Calculated properties

With r²SCAN on HSE06 geometries, we obtain for the Ni-B pair (Ni_i–B_Si) in Si (charge 0, spin 1/2, about Cs symmetry, nucleus: Ni with 1 B at 2.10 Å and 7 Si at 2.44 to 2.77 Å, part of the defect and with the most spin) (remark: transition-metal guests' couplings missed their lab check; another electronic state than HSE06's; much of the isotropic part may be the PAW potential's error; the orbital term is left out, and may be large) a Fermi contact term for ⁶¹Ni of 14.9 MHz.
With DD-PBE0 on HSE06 geometries, we obtain for Ni substituting for Si in Si2N2O [Cmc21] (charge -1, spin 3/2, about C1 symmetry, nucleus: Ni with 1 O at 1.78 Å and 3 N at 1.87 to 1.88 Å, part of the defect and with the most spin) (remark: transition-metal guests' couplings missed their lab check; much of the isotropic part may be the PAW potential's error; the orbital term is left out, and may be large) a Fermi contact term for ⁶¹Ni of 65.8 MHz.
With DD-PBE0 on HSE06 geometries, we obtain for Ni substituting for B in BN [F-43m] (charge +1, spin 1, about Cs symmetry, nucleus: Ni with 4 N at 1.77 Å, part of the defect and with the most spin) (remark: transition-metal guests' couplings missed their lab check; much of the isotropic part may be the PAW potential's error; the orbital term is left out, and may be large) a Fermi contact term for ⁶¹Ni of 48.0 MHz.